Simulation summary

According to hybrid DFT (HSE06), TaVW2S8 (Pmm2, #25) has a size of the largest magnetic moment inside any vanadium atomic sphere of 0.91 μB and a size of the largest magnetic moment inside any tungsten atomic sphere of 0.22 μB.